r²SCAN+rVV10 gives C14H17NO2S3 (P-1, no. 2) a mean Bader effective charge QB of C of -0.01 e, a mean Bader effective charge QB of H of 0.04 e, a mean Bader effective charge QB of O of -1.37 e, a mean Bader effective charge QB of N of -1.27 e and a mean Bader effective charge QB of S of 1.13 e.
r2SCAN predicts that MnPd6Pt2 (C2/m) has a Mn 3d partial density of states at the Fermi level per eV per Mn atom of 0.27, a Pd 4d partial density of states at the Fermi level per eV per Pd atom of 1.38 and a Pt 5d partial density of states at the Fermi level per eV per Pt atom of 1.62.
r2SCAN gives SrFe4Al8 (I4/mmm) a R at λ = 450 nm of 52 %, a R at λ = 550 nm of 48 %, a R at λ = 633 nm of 49 % and a R at λ = 650 nm of 50 %.
r2SCAN gives YBiO2S (P2_1/m, no. 11) an elastic constant C46 of -19.1 GPa.